First-principles data

| formula | case | method | remark | elastic constant C44 [GPa] | elastic constant C55 [GPa] | elastic constant C66 [GPa] |
|---|---|---|---|---|---|---|
| Pca2₁ HfO2 | (001) film, equibiaxial strain +3%, single domain, long axis labelled 1, polarization axis labelled 3 with its sense taken from the fluorite parent | r²SCAN | not checked against measurements | 87 | 39 | 89 |
| polar orthorhombic (Pca21) ZrO2 with Dy on 12.5% of the cation sites and compensating vacancies on 3.12% of the O sites | stress-free, one quasi-random Zr28Dy4O62 cell, single domain, axis 1 the long one and 3 along the polarization as counted from fluorite | r²SCAN | not checked against measurements; a more distorted form of the stress-free polar phase is lower | 70 | 64 | 96 |
| polar orthorhombic (Pca21) Hf0.5Zr0.5O2 with Al on 6.25% of the cation sites and compensating vacancies on 1.56% of the O sites | (111) film at -1% biaxial strain, one quasi-random Hf15Zr15Al2O63 cell, single domain, axis 1 the long one and 3 along the polarization as counted from fluorite | r²SCAN+rVV10 | not checked against measurements | 76 | 51 | 104 |
| polar orthorhombic (Pca21) HfO2 with Ba on 6.25% of the cation sites and compensating vacancies on 3.12% of the O sites | (001) thin film under 0% epitaxial strain, equal biaxial, one Hf30Ba2O62 SQS supercell, single-domain, Cartesian 1 along the longest lattice vector of the polar cell, 3 along +P with fluorite as the zero of polarization | GGA-PBEsol | not checked against measurements | 85 | 77 | 104 |
| Hf0.5Zr0.5O2 (polar orthorhombic, Pca2_1) co-doped with Gd on 3.12% and Ga on 3.12% of cation sites, with charge-compensating vacancies on 1.56% of the O sublattice | mechanically free, single Hf15Zr15GdGaO63 SQS, monodomain, long axis as 1, polarization as 3, sign of P taken from the fluorite reference | LDA | not checked against measurements | 77 | 79 | 119 |
| polar Pca2₁ phase of Hf0.5Zr0.5O2 with 6.25 cat.% Sc and 6.25 cat.% Ta | mechanically free, single Hf14Zr14Sc2Ta2O64 SQS, monodomain, long axis as 1, polarization as 3, sign of P taken from the fluorite reference | LDA | not checked against measurements | 90 | 96 | 136 |
| orthorhombic Pca2_1 HfO2 doped with Si on 3.12% of the cation sites, with uncompensated vacancies on 1.56% of the O sites | mechanically free, single Hf31SiO63 SQS, monodomain, long axis as 1, polarization as 3, sign of P taken from the fluorite reference | GGA-PBEsol | not checked against measurements | 89 | 84 | 123 |
| polar orthorhombic (Pca21) ZrO2 with Lu on 12.5% of the cation sites and Ta on 12.5% of the cation sites | stress-free, one quasi-random Zr24Lu4Ta4O64 cell, single domain, axis 1 the long one and 3 along the polarization as counted from fluorite | LDA | not checked against measurements | 85 | 91 | 129 |